{"compound": "monoclinic barium silver arsenide BaAg3As2", "space_group": "C2/m", "method": "HSE06", "calculated band gap Eg [eV]": 0.00}
{"compound": "orthorhombic intermetallic HfTaNi4", "space_group": "Imma", "method": "r²SCAN", "calculated band gap Eg [eV]": 0.00}